InBN<sub>2</sub> (No. 160)
functional: HSE06@PBE
calculated minimum direct band gap: 1.807 eV

PbO (P4/nmm), on the lattice of SnO
functional: rev-vdW-DF2
⟨d<sub>NN</sub>⟩: 2.289 Å
mean distance d<sub>avg</sub> of the 4 nearest atoms from the Pb site: 2.289 Å

TaVCN (P31m), -1.5% uniaxial strain along [11-20]
functional: DFT-r2SCAN
volume per atom: 10.0 Å³ per atom

ZrSiC<sub>2</sub> (No. 156)
functional: DFT-PBEsol
remark: doubtful
m<sub>e</sub>*: 0.77 m0

MoReSn2S8 (P3m1), +1.2% uniaxial strain along [11-20]
functional: PBE+D3(BJ)
volume per atom: 19.7 Å³ per atom

WSnTe4 (P-6m2)
functional: rev-vdW-DF2
remark: without LO-TO splitting
highest optical phonon frequency at Γ: 229 cm⁻¹

GaScN<sub>2</sub> (No. 166)
functional: DFT-r2SCAN
hole effective mass (harmonic mean over directions): 0.631 m0

Rh<sub>2</sub>CuO<sub>4</sub> (No. 227), -1.5% uniaxial strain parallel to [110]
functional: PET-OMat-S (machine-learned potential)
E<sub>strain</sub>: 0.846 meV atom⁻¹
applied uniaxial stress (σ > 0 for tension): -1.669 GPa